Computed values

hexagonal NiRh$_3$Ru$_4$ (space group P-6m2, No. 187) by DFT-LDA => D(E) averaged from about 0.4 eV below to about 0.4 eV above E$_F$ 1.179 states/eV per atom
orthorhombic MoWS$_3$Se (space group Pmc2$_1$, No. 26), sheet, 2-layer-thick film by r2SCAN+D3(BJ)-ATM (remark: doubtful) => electron affinity χ 4.66 eV
famatinite-type Cu$_3$SbSe$_4$, Ag dopant on a Cu site (site 1 of 2), sublattice concentration 1/12 by r²SCAN => unit-cell parameter a 5.702 angstrom, length of lattice vector c 11.33 angstrom, doped-site bond distance d$_{avg}$, averaged over the 4 nearest neighbours 2.610 angstrom, change in average atomic volume 1.663 %
tetragonal AlCuIrRu (space group P4mm, No. 99), (110) facet, thickness t = 10.1 Å by GGA-PBEsol => surface formation energy 2.30 J/m^2